Computed values

According to ωB97X-D3(BJ), the pre-reactive complex for gas-phase ligand exchange between InCl3 and AlH(CH3)2 to form InHCl2 and Al(CH3)2Cl (singlet) has a d(Al–Cl) for the bond formed by the reaction of 2.28 Å and a Mayer bond order of the Al–Cl bond formed in the reaction of 0.70.